Within r2SCAN+rVV10, the reaction Cl* + Hf(NMe2)4 → NMe2* + HfCl(NMe2)3 (Hf(NMe2)4 = tetrakis(dimethylamido)hafnium) on β-Si3N4(0001) covered with Cl (6.0 nm⁻²) and NH (6.0 nm⁻²) (surface cell area 1.50 nm²) is found to have a N–Si bond length of the newly formed bond in the product of 1.71 Å.